Simulation summary

PBE gives a (111)-oriented L12 MnNi₃ surface (6.2 Å thick film) an E_surf of 2.06 J/m².
LDA gives a (0001) slab of gray antimony (Sb) (3.7 Å thick film) an E_surf of 0.35 J/m².
PBEsol predicts that a (11-20)-oriented Al₂O₃ surface in R-3 (4.8 Å thick film) has an E_surf of 1.62 J/m². In the lab, Al2O3 (phase not stated) shows a mean surface energy of 0.905 J/m² (face).
optB86b-vdW predicts that a (0001)-oriented alpha-Ga₂O₃ surface (6.7 Å thick film) (remark: doubtful: it includes the strain energy of another functional's geometry) has an E_surf of 1.28 J/m².
r2SCAN gives a (10-11)-oriented trigonal Te surface in P3₁21 (11.6 Å thick film) (remark: doubtful: it includes the strain energy of another functional's geometry) an E_surf of 0.44 J/m².
PBE predicts that the (110) surface of VCoSi in F-43m (5.7 Å film) has an E_surf of 2.69 J/m².
BLYP gives the (010) surface of Sc2GeHfO7 in Cm (13.2 Å film) (remark: doubtful: it includes the strain energy of another functional's geometry) an E_surf of 0.98 J/m².
PBEsol predicts that a (110)-oriented GeMoSi surface in I4mm (11.5 Å thick film) has an E_surf of 2.19 J/m².
PET-OMAD-S (machine-learned potential) gives a (11-20)-oriented Cl₄PbSr surface in R-3m (10.0 Å thick film) an E_surf of 0.21 J/m².
SevenNet-0+D3(BJ) (machine-learned potential) gives the (0001) surface of NaMo3Se3 in P63/m (11.3 Å film) an E_surf of 1.14 J/m².
MACE-MPA-0 (machine-learned potential) gives a (001)-oriented α-PbO2-type O₂Sn surface in Pbcn (10.5 Å thick film) an E_surf of 1.39 J/m².
SevenNet-0 (machine-learned potential) gives a (10-10)-oriented BiTe₂Tl surface in R-3m (4.0 Å thick film) an E_surf of 0.25 J/m².